low-density a-InGaZnO4 (5.24 g/cm³) with interstitial H, 168-atom sample no. 1 | HISS + transition-state theory with r²SCAN prefactors (remark: a learned potential made the glass; the activation energy is too high, to judge by measurements) | log10 diffusion coefficient (cm²/s) of the defect with charge +1 at T = 100 °C: -16.7 | log10 diffusion coefficient (cm²/s) of the defect with charge +1 at T = 200 °C: -13.3